Computed values

A15 Nb3Ir, Sb substitutional on Ir (SbIr), 1-in-8 replacement by vdW-DF3-opt2 (remark: doubtful: it includes the strain energy of another functional's geometry) → substitution energy E_sub 1.12 eV
Nb5B2P [Fmmm], As substituting for P, 1 in 4 by DFT-PBEsol → substitution energy E_sub 0.92 eV
intermetallic Mg3Y4Ga [P4/mmm], In substitutional on Mg (InMg) (next to 6 Mg and 8 Y), 1-in-12 replacement by mBEEF (remark: doubtful: it includes the strain energy of another functional's geometry) → substitution energy E_sub -1.27 eV
Cd3Zn3S2Se4 [Cm], Hg substitutional on Zn (HgZn) (site 2 of 3), 1-in-9 replacement by SevenNet-0 (machine-learned potential) → substitution energy E_sub 1.13 eV
Sn2Ge3S2Se3 [Cm], Ga substitutional on Ge (GaGe) (site 1 of 3), 1-in-9 replacement by DFT-PBEsol → substitution energy E_sub -0.10 eV
intermetallic BaMg9Al3 [C2/m], Cu substitutional on Mg (CuMg) (10-fold site), 1-in-36 replacement by PET-OMat-S (machine-learned potential) → substitution energy E_sub -0.15 eV
CuGa2Te4 [P-42m], I substituting for Te, 1 in 16 by DFT-PBEsol → substitution energy E_sub -0.51 eV
Sr3Ga2GeSi [C2], Sb substitutional on Ge (SbGe), 1-in-5 replacement by DFT (LDA) (remark: doubtful: it includes the strain energy of another functional's geometry) → substitution energy E_sub -0.31 eV
Cu2CdSnTe4 [I-42m], Ir substituting for Cd, 1 in 4 by DFT (r2SCAN) → substitution energy E_sub 2.18 eV
Li5HF4 [R-3m], Zn substitutional on Li (ZnLi) (site 2 of 3), 1-in-20 replacement by SevenNet-0 (machine-learned potential) → substitution energy E_sub 1.40 eV
magnesium yttrium telluride (MgY2Te4) [I41/amd], Bi substitutional on Te (BiTe), 1-in-16 replacement by hybrid DFT (HSE06) (remark: doubtful: it includes the strain energy of another functional's geometry) → substitution energy E_sub 2.75 eV
La2STe2 [Cmc21], Bi substituting for Te (10-fold site), 1 in 12 by DFT-PBEsol → substitution energy E_sub 2.14 eV
scandium cadmium indium oxide (ScCd3InO6) [R3m], Pb substitutional on In (PbIn), 1-in-4 replacement by hybrid DFT (HSE06) (remark: doubtful: it includes the strain energy of another functional's geometry) → substitution energy E_sub 1.97 eV
scandium tin selenide (Sc6SnSe5) [C2/m], Ta substitutional on Sc (TaSc) (site 1 of 2), 1-in-24 replacement by DFT (r2SCAN) → substitution energy E_sub 3.79 eV
fluorite-type CoSi2 [Fm-3m], Ga substituting for Co, 1 in 8 by r2SCAN+rVV10 → substitution energy E_sub 2.26 eV
Nb6CN2 [P312], F substitutional on N (FN) (site 2 of 2), 1-in-6 replacement by OFR2 (remark: doubtful: it includes the strain energy of another functional's geometry) → substitution energy E_sub 2.05 eV
ZrSiP2 [P1], Te substitutional on P (TeP) (next to 1 Si), 1-in-14 replacement by DFT-PBEsol → substitution energy E_sub 1.68 eV
B20 CoSi [P213], Au substitutional on Si (AuSi), 1-in-16 replacement by vdW-DF2 (remark: doubtful: it includes the strain energy of another functional's geometry) → substitution energy E_sub 2.21 eV
B2 FeSi, In substitutional on Fe (InFe), 1-in-16 replacement by MACE-MPA-0 (machine-learned potential) → substitution energy E_sub 5.85 eV
KTaO3 [Pm-3m], Se substituting for O, 1 in 24 by r2SCAN+rVV10 → substitution energy E_sub 6.28 eV
hafnium silicide (Hf2Si) [I4/mcm], Pb substitutional on Hf (PbHf), 1-in-16 replacement by hybrid DFT (HSE06) (remark: doubtful: it includes the strain energy of another functional's geometry) → substitution energy E_sub 2.49 eV
intermetallic Cs2AuBi [Cmcm], Sb substitutional on Bi (SbBi), 1-in-8 replacement by PET-OMat-S (machine-learned potential) → substitution energy E_sub -0.31 eV
tau-MnAl [P4/mmm], Fe substitutional on Al (FeAl), 1-in-16 replacement by r2SCAN+rVV10 → substitution energy E_sub 0.66 eV
Fe2Co3 [I4/mmm], Ni substituting for Co (8-fold site), 1 in 15 by hybrid DFT (HSE06) (remark: doubtful: it includes the strain energy of another functional's geometry) → substitution energy E_sub 0.35 eV